Calculated properties

| crystal | symmetry | system | theory | remark | result |
|---|---|---|---|---|---|
| BiAlF6 | R-3 | at 4 GPa | HSE06 | without LO-TO splitting | highest optical phonon frequency at Γ 604 cm^-1 |
| monoclinic In<sub>2</sub>Ga<sub>4</sub>AsP<sub>3</sub>Bi<sub>2</sub> | No. 5 | - | r²SCAN+rVV10 | - | formation energy per atom -0.20 eV per atom |
| ZrVCu | Imma | - | PBEsol | - | longitudinal sound velocity v<sub>l</sub> (polycrystalline) 5.431 km/s; aggregate shear-wave velocity V<sub>S</sub> 2.709 km/s; Debye temperature from elastic constants 363.9 K |
| monoclinic Sr<sub>2</sub>CaPbTe<sub>4</sub> | No. 10 | - | LDA | doubtful | hole conductivity effective mass (directional harmonic mean) 0.632 m0 |